DFT results

When the Sc-Co compound ScCo (space group Cmcm) (in the YCo lattice) is calculated with MVS, the D(E) averaged from about 0.2 eV below to about 0.2 eV above EF is 0.923 states/eV per atom, the spin polarization ratio near the Fermi energy is -40.24 % and the maximum atom-resolved spin moment is 1.648 Bohr magnetons.
We ran r²SCAN on the calcium mercury arsenide CaHgAs (space group P6₃mc) (in the CaAuAs lattice) and found that its D(E) averaged from about 0.2 eV below to about 0.2 eV above EF is 0.325 states/eV per atom.
When In6Ga2N (space group Fm-3m) (on the lattice of Sc6Ga2N) is calculated with mTASK (remark: doubtful), the D(E) averaged from about 0.2 eV below to about 0.2 eV above EF is 0.242 states/eV per atom.
We ran BEEF-vdW on the Mn-Pt-Ag compound MnPtAg₂ (space group P4/mmm) (under 2.5 GPa pressure) and found that its D(E) averaged from about 0.2 eV below to about 0.2 eV above EF is 0.380 states/eV per atom, its ⟨vF⟩ is 5.408 10⁵ m/s, its spin polarization ratio near the Fermi energy is -35.52 % and its maximum atom-resolved spin moment is 4.168 Bohr magnetons.
When the Ta-V-In compound Ta₃V₃In₂ (space group I4mm) is calculated with AM05, the D(E) averaged from about 0.2 eV below to about 0.2 eV above EF is 0.700 states/eV per atom.
When the manganese germanide Mn₇Ge (space group Fm3̄m) is calculated with TM, the D(E) averaged from about 0.2 eV below to about 0.2 eV above EF is 1.103 states/eV per atom, the spin polarization ratio near the Fermi energy is -43.62 % and the maximum atom-resolved spin moment is 3.530 Bohr magnetons.
We ran GGA-PBEsol on the Sr-Au-Zn compound Sr₄AuZn₃ (space group Pmm2) and found that its D(E) averaged from about 0.2 eV below to about 0.2 eV above EF is 0.771 states/eV per atom, its modulus of rigidity (Hill average) is 12.47 GPa, its Young's modulus (Voigt–Reuss–Hill average) is 32.87 GPa, its Poisson's ratio (Voigt–Reuss–Hill average) is 0.317, its aggregate compressional wave velocity VP is 2.990 km/s and its polycrystalline transverse sound velocity is 1.547 km/s.
We ran LDA on ordered Sn₀.₅Si₀.₅N (space group P6̄m2) and found that its D(E) averaged from about 0.2 eV below to about 0.2 eV above EF is 0.518 states/eV per atom and its ⟨vF⟩ is 4.326 10⁵ m/s.
We ran r2SCAN+rVV10 on Ga₄AlN₂As₃ (space group R3m) (under 15 GPa pressure) and found that its D(E) averaged from about 0.2 eV below to about 0.2 eV above EF is 0.065 states/eV per atom.
When the W-Mo compound WMo₂ (space group P1̄) (under 15 GPa pressure) is calculated with optPBE-vdW, the D(E) averaged from about 0.2 eV below to about 0.2 eV above EF is 0.584 states/eV per atom.
We ran r²SCAN on Sc2Ir3Pb2 (space group R3m) and found that its D(E) averaged from about 0.2 eV below to about 0.2 eV above EF is 0.318 states/eV per atom.
We ran LDA on the Mn-Co-Ni compound MnCo₂Ni (space group P4/mmm) (remark: not the ground state; doubtful) and found that its D(E) averaged from about 0.2 eV below to about 0.2 eV above EF is 1.605 states/eV per atom, its ⟨vF⟩ is 2.681 10⁵ m/s, its modulus of rigidity (Hill average) is 162.2 GPa, its Young's modulus (Voigt–Reuss–Hill average) is 413.1 GPa, its elastic tensor component C11 is 583.0 GPa and its elastic tensor component C12 is 96.60 GPa.
We ran HSE06 on the Pt-Cu-Ga-Zn compound PtCuGaZn (space group F4̄3m) and found that its D(E) averaged from about 0.2 eV below to about 0.2 eV above EF is 0.230 states/eV per atom, its ⟨vF⟩ is 13.72 10⁵ m/s, its modulus of rigidity (Hill average) is 27.98 GPa, its Young's modulus (Voigt–Reuss–Hill average) is 79.09 GPa, its elastic tensor component C11 is 157.4 GPa and its elastic tensor component C12 is 149.8 GPa.
When VZrCN (space group R3m) (under uniaxial strain of +0.5% in the [0001] direction) is calculated with LDA, the D(E) averaged from about 0.2 eV below to about 0.2 eV above EF is 0.455 states/eV per atom and the ⟨vF⟩ is 3.926 10⁵ m/s.
When W5Mo4 (space group I4/mmm) (+3% uniaxial strain along [110]) is calculated with GGA-PBEsol, the D(E) averaged from about 0.2 eV below to about 0.2 eV above EF is 0.527 states/eV per atom, the strain energy Es is 15.63 meV/atom and the stress along the uniaxial loading direction (positive for tension) is 10.48 GPa.
When the Nb-Cr-Fe compound Nb₂Cr₃Fe (space group R3̄m) is calculated with GGA-PBEsol, the D(E) averaged from about 0.2 eV below to about 0.2 eV above EF is 1.427 states/eV per atom, the spin polarization ratio near the Fermi energy is 13.43 % and the maximum atom-resolved spin moment is 0.917 Bohr magnetons.
We ran GGA-PBEsol on the La-Cu compound LaCu₅ (space group F4̄3m) and found that its D(E) averaged from about 0.2 eV below to about 0.2 eV above EF is 0.481 states/eV per atom, its modulus of rigidity (Hill average) is 32.18 GPa, its Young's modulus (Voigt–Reuss–Hill average) is 88.23 GPa, its elastic tensor component C11 is 158.7 GPa, its elastic tensor component C12 is 91.59 GPa and its elastic tensor component C44 is 31.31 GPa.
When SrMgIn2Ga2 (space group P-3m1) is calculated with OFR2, the D(E) averaged from about 0.2 eV below to about 0.2 eV above EF is 0.471 states/eV per atom.
When the niobium carbide Nb₂C (space group P3̄m1) (ε_biax = +2% in the (112̄0) plane) is calculated with HSE06, the D(E) averaged from about 0.2 eV below to about 0.2 eV above EF is 0.194 states/eV per atom, the ⟨vF⟩ is 3.450 10⁵ m/s, the strain energy Es is 15.36 meV/atom and the mean in-plane stress (negative in compression) is 8.928 GPa.
We ran BEEF-vdW on the gold bismuth antimonide Au₄Bi₃Sb (space group I4/mmm) and found that its D(E) averaged from about 0.2 eV below to about 0.2 eV above EF is 0.503 states/eV per atom.
We ran LAK on Zr2OF5 (space group I4/mmm) and found that its D(E) averaged from about 0.2 eV below to about 0.2 eV above EF is 0.478 states/eV per atom.
When the Hf-Ni-Ru-Zn compound HfNi₂Ru₄Zn (space group Amm2) (ε_biax = -2.25% in the (001) plane) is calculated with LDA, the D(E) averaged from about 0.2 eV below to about 0.2 eV above EF is 0.906 states/eV per atom.
We ran GGA-PBEsol on the Nb-Ni-Zn compound Nb₂Ni₂Zn₃ (space group C2/m) (under uniaxial strain of -2% in the [010] direction) and found that its D(E) averaged from about 0.2 eV below to about 0.2 eV above EF is 0.655 states/eV per atom, its strain energy Es is 2.176 meV/atom and its stress along the uniaxial loading direction (positive for tension) is -2.350 GPa.
When the Mo-Ni compound MoNi₇ (space group P6̄m2) (ε_biax = -0.5% in the (0001) plane) is calculated with GGA-PBEsol, the D(E) averaged from about 0.2 eV below to about 0.2 eV above EF is 1.146 states/eV per atom, the strain energy Es is 0.887 meV/atom and the mean in-plane stress (negative in compression) is -2.377 GPa.